{"formula": "Pd3P", "sg": "Pnma, No. 62", "case": "r²SCAN geometry, c < a < b setting", "xc": "DFT (PBEsol)", "specific Sharvin conductance, (111) plane [×10¹⁵ S/m²]": 0.443}
{"formula": "alpha2-Au3Zn", "case": "crystal structure from r²SCAN, lattice constants ordered c < b < a", "xc": "LAK", "specific Sharvin conductance, (001) plane [×10¹⁵ S/m²]": 0.442, "specific Sharvin conductance, (100) plane [×10¹⁵ S/m²]": 0.404, "specific Sharvin conductance, (010) plane [×10¹⁵ S/m²]": 0.454, "specific Sharvin conductance, (110) plane [×10¹⁵ S/m²]": 0.454, "specific Sharvin conductance, (101) plane [×10¹⁵ S/m²]": 0.442, "specific Sharvin conductance, (011) plane [×10¹⁵ S/m²]": 0.458}
{"formula": "CaPdIn", "sg": "Pnma, No. 62", "case": "r2SCAN-relaxed structure, b < a < c", "xc": "DFT (PBEsol)", "specific Sharvin conductance, (001) plane [×10¹⁵ S/m²]": 0.352, "specific Sharvin conductance, (100) plane [×10¹⁵ S/m²]": 0.398, "specific Sharvin conductance, (010) plane [×10¹⁵ S/m²]": 0.547, "specific Sharvin conductance, (110) plane [×10¹⁵ S/m²]": 0.542, "specific Sharvin conductance, (101) plane [×10¹⁵ S/m²]": 0.388, "specific Sharvin conductance, (011) plane [×10¹⁵ S/m²]": 0.523}
{"formula": "K3Au5Tl", "sg": "Imma, No. 74", "case": "r2SCAN cell and atomic positions, with b > c > a", "xc": "r2SCAN meta-GGA", "specific Sharvin conductance, (001) plane [×10¹⁵ S/m²]": 0.180, "specific Sharvin conductance, (100) plane [×10¹⁵ S/m²]": 0.227, "specific Sharvin conductance, (010) plane [×10¹⁵ S/m²]": 0.163, "specific Sharvin conductance, (110) plane [×10¹⁵ S/m²]": 0.226, "specific Sharvin conductance, (101) plane [×10¹⁵ S/m²]": 0.212, "specific Sharvin conductance, (011) plane [×10¹⁵ S/m²]": 0.175}
{"formula": "Hf3Nb2Ga3", "sg": "P63/mcm", "case": "r2SCAN structure", "xc": "DFT (PBEsol)", "specific Sharvin conductance, (0001) plane [×10¹⁵ S/m²]": 0.253, "specific Sharvin conductance, (10-10) plane [×10¹⁵ S/m²]": 0.204, "specific Sharvin conductance, (11-20) plane [×10¹⁵ S/m²]": 0.209, "specific Sharvin conductance, (10-11) plane [×10¹⁵ S/m²]": 0.255}
{"formula": "θ-dinickel silicide", "sg": "P6_3/mmc, No. 194", "case": "r²SCAN geometry", "xc": "DFT (PBEsol)", "remark": "the lattice has imaginary phonons at 295 K in one or more functionals", "specific Sharvin conductance, (0001) plane [×10¹⁵ S/m²]": 0.843, "specific Sharvin conductance, (10-10) plane [×10¹⁵ S/m²]": 0.993, "specific Sharvin conductance, (11-20) plane [×10¹⁵ S/m²]": 0.978, "specific Sharvin conductance, (10-11) plane [×10¹⁵ S/m²]": 0.937}
{"formula": "sodium thallide (NaTl)", "sg": "Cmcm, No. 63", "case": "crystal structure from r²SCAN, lattice constants ordered c < b < a", "xc": "HSE06 hybrid DFT", "specific Sharvin conductance, (111) plane [×10¹⁵ S/m²]": 0.468}
{"formula": "Zr2CuSi4", "sg": "Cmcm, No. 63", "case": "r²SCAN geometry, c < a < b setting", "xc": "HSE06 hybrid DFT", "specific Sharvin conductance, (001) plane [×10¹⁵ S/m²]": 0.353, "specific Sharvin conductance, (100) plane [×10¹⁵ S/m²]": 0.402, "specific Sharvin conductance, (010) plane [×10¹⁵ S/m²]": 0.169, "specific Sharvin conductance, (110) plane [×10¹⁵ S/m²]": 0.401, "specific Sharvin conductance, (101) plane [×10¹⁵ S/m²]": 0.335, "specific Sharvin conductance, (011) plane [×10¹⁵ S/m²]": 0.353}